CaGe2O5 (P-1), Ag substituting for Ge (site 3 of 3), 1 in 8 by r2SCAN+rVV10 → net spin moment of the cell 1 μB, largest spin moment on one atom 0.653 μB
Sb4Te3 (R-3m), manganese-for-antimony substitution (site 4 of 4), 12.5% Mn by optPBE-vdW (remark: doubtful: the moment doesn't fit the electron count, so bands are partly filled on this k-mesh) → net spin moment of the cell 4.389 μB, largest spin moment on one atom 3.948 μB
CsZnAs (P6_3/mmc), neutral antisite zinc on the arsenic sublattice, 24-atom cell by PBEsol (remark: doubtful: the moment doesn't fit the electron count, so bands are partly filled on this k-mesh) → net spin moment of the cell 0.778 μB, largest spin moment on one atom 0.059 μB
WMo3S6Te2 (P3m1), iron-for-molybdenum substitution (site 3 of 3), 16.7% Fe by r2SCAN → net spin moment of the cell 2.041 μB, largest spin moment on one atom 2.406 μB
ZrMo2O8 (P-3m1), Zn substituting for Mo, 25% Zn by PBEsol+SOC → net spin moment of the cell 4.001 μB, largest spin moment on one atom 1.374 μB, largest orbital moment on one atom, in size 0.017 μB
Pb3SSeTe (P3m1), neutral antisite lead on the tellurium sublattice (site 1 of 2), 36-atom cell by PBEsol (remark: doubtful) → net spin moment of the cell 0.500 μB, largest spin moment on one atom 0.125 μB
Co2NiAg (I4/mmm), lead-for-silver substitution, 1 in 9 by r2SCAN-L (remark: doubtful) → net spin moment of the cell 35.83 μB
Ga4Al2N3P3 (P2), neutral Al vacancy (site 2 of 2), 24-atom cell by LDA (remark: doubtful) → net spin moment of the cell 0.000 μB, largest spin moment on one atom 0.000 μB